First-principles data

- lanthanum scandium oxide (LaScO₃) (P3̄m1, No. 164): MACE-MPA-0+D3(BJ) (machine-learned potential) (remark: doubtful: the cell is unstable against strain in DFT) elastic constant C11 142.0 GPa, elastic constant C12 183.2 GPa, elastic constant C13 93.78 GPa, elastic constant C33 180.6 GPa, elastic constant C44 66.47 GPa
- SbTaC₂ (P3m1, No. 156): PET-MAD-S 1.6 (machine-learned potential) elastic constant C11 214.4 GPa, elastic constant C12 134.3 GPa, elastic constant C13 7.67 GPa, elastic constant C33 49.69 GPa, elastic constant C44 -27.51 GPa
- cesium molybdenum lithium fluoride (Cs₂MoLiF₆) (Fm3̄m, No. 225): MACE-MPA-0 (machine-learned potential) (remark: doubtful: the cell is unstable against strain in DFT) elastic constant C11 30.93 GPa, elastic constant C12 32.85 GPa, elastic constant C44 26.59 GPa
- CsNaSe (F-43m): DFT (r2SCAN) (remark: doubtful: the cell is unstable against strain in DFT) elastic constant C11 32.04 GPa, elastic constant C12 11.41 GPa, elastic constant C44 -5.34 GPa
- Zr₂HfSiO₈ (I4̄m2, No. 119): MACE-MPA-0 (machine-learned potential) elastic constant C11 124.7 GPa, elastic constant C12 283.0 GPa, elastic constant C13 135.8 GPa, elastic constant C33 405.3 GPa, elastic constant C44 2.43 GPa
- strontium iron iridium oxide (Sr₃FeIrO₆) (R3̄c, No. 167): CHGNet 0.3.0 (machine-learned potential) elastic constant C11 122.9 GPa, elastic constant C12 66.31 GPa, elastic constant C13 56.50 GPa, elastic constant C33 123.0 GPa, elastic constant C44 -5.23 GPa
- GeSi₄C₅ (R3m, No. 160): SevenNet-l3i5 (machine-learned potential) elastic constant C11 180.9 GPa, elastic constant C12 182.4 GPa, elastic constant C13 137.4 GPa, elastic constant C33 240.9 GPa, elastic constant C44 1.48 GPa
- rhenium nickel arsenide (ReNiAs) (F4̄3m, No. 216): MACE-MPA-0 (machine-learned potential) elastic constant C11 123.7 GPa, elastic constant C12 197.0 GPa, elastic constant C44 -114.4 GPa
- intermetallic SnCu (P4/mmm, No. 123): PET-OMAD-S (machine-learned potential) elastic constant C11 90.46 GPa, elastic constant C12 75.03 GPa, elastic constant C13 78.89 GPa, elastic constant C33 91.43 GPa, elastic constant C44 0.33 GPa
- Ta2C (Fd-3m): DFT (r2SCAN) (remark: doubtful: the cell is unstable against strain in DFT) elastic constant C11 149.8 GPa, elastic constant C12 309.1 GPa, elastic constant C44 22.15 GPa
- vanadium carbide (V₂C) (Fd3̄m, No. 227): DFT (PBEsol) (remark: doubtful: the cell is unstable against strain in DFT) elastic constant C11 132.4 GPa, elastic constant C12 262.9 GPa, elastic constant C44 79.93 GPa
- intermetallic NiCu₆Al (R3̄m, No. 166): SevenNet-l3i5 (machine-learned potential) elastic constant C11 224.0 GPa, elastic constant C12 114.9 GPa, elastic constant C13 83.63 GPa, elastic constant C33 257.2 GPa, elastic constant C44 24.94 GPa
- Pt₆GeSi₂ (P6̄2m, No. 189): PET-OMat-S (machine-learned potential) elastic constant C11 167.7 GPa, elastic constant C12 220.1 GPa, elastic constant C13 164.2 GPa, elastic constant C33 203.1 GPa, elastic constant C44 66.04 GPa
- Cu (I4/mmm, No. 139): EAM (force field) (remark: doubtful: the cell is unstable against strain in DFT) elastic constant C11 102.7 GPa, elastic constant C12 143.0 GPa, elastic constant C13 127.9 GPa, elastic constant C33 159.5 GPa, elastic constant C44 79.21 GPa
- Li₄OS (P4̄3m, No. 215): DFT (PBEsol) (remark: doubtful: the cell is unstable against strain in DFT) elastic constant C11 31.88 GPa, elastic constant C12 34.33 GPa, elastic constant C44 -1817 GPa
- K (Fm3̄m, No. 225): PET-OMat-S (machine-learned potential) elastic constant C11 3.37 GPa, elastic constant C12 3.48 GPa, elastic constant C44 2.35 GPa
- iridium silicide (Ir₂Si₃) (P3̄m1, No. 164): SevenNet-l3i5 (machine-learned potential) elastic constant C11 245.2 GPa, elastic constant C12 180.5 GPa, elastic constant C13 182.2 GPa, elastic constant C33 183.1 GPa, elastic constant C44 37.41 GPa
- CdAl₂SiO₆ (P6̄m2, No. 187): SevenNet-l3i5 (machine-learned potential) (remark: doubtful: it relaxed to a cell whose proportions differ from the given one's by over 8%) elastic constant C11 54.26 GPa, elastic constant C12 350.4 GPa, elastic constant C13 22.84 GPa, elastic constant C33 20.70 GPa, elastic constant C44 10.63 GPa
- B₃AlN₂As₂ (P3m1, No. 156): MACE-MPA-0 (machine-learned potential) elastic constant C11 130.7 GPa, elastic constant C12 217.9 GPa, elastic constant C13 112.5 GPa, elastic constant C33 357.4 GPa, elastic constant C44 46.31 GPa
- aluminum niobium oxide (AlNbO₄) (P4̄m2, No. 115): DFT (PBE) (remark: doubtful: the cell is unstable against strain in DFT) elastic constant C11 355.1 GPa, elastic constant C12 253.9 GPa, elastic constant C13 64.29 GPa, elastic constant C33 250.7 GPa, elastic constant C44 -1367 GPa
- cuprite-type Ag₂O: LDA+U elastic constant C11 103.9 GPa, elastic constant C12 102.7 GPa, elastic constant C44 -4.07 GPa
- lithium vanadium telluride (Li₃VTe₄) (Pm3̄m, No. 221): PET-OMat-S (machine-learned potential) elastic constant C11 96.14 GPa, elastic constant C12 -0.46 GPa, elastic constant C44 0.07 GPa
- AuCrTe2 (P-3m1): MACE-MPA-0 (machine-learned potential) (remark: not the ground state) elastic constant C11 90.08 GPa, elastic constant C12 68.10 GPa, elastic constant C13 53.55 GPa, elastic constant C33 89.84 GPa, elastic constant C44 4.05 GPa
- ZrSi7C8 (P3m1): PET-OMAD-S (machine-learned potential) elastic constant C11 394.2 GPa, elastic constant C12 119.7 GPa, elastic constant C13 67.83 GPa, elastic constant C33 466.1 GPa, elastic constant C44 -1130 GPa